At the HSE06 level, the (010) facet of InAg<sub>2</sub>Mg<sub>8</sub> (space group Imm2) (14.2 Å film) (remark: doubtful) shows a density of states within about 0.2 eV of the Fermi energy of 0.375 states/eV per atom.
At the r²SCAN level, a neutral Nb vacancy (site 1 of 4) in Zr3Nb4N7 (space group Cm) (42-atom cell) shows a density of states within about 0.4 eV of the Fermi energy of 0.315 states/eV per atom.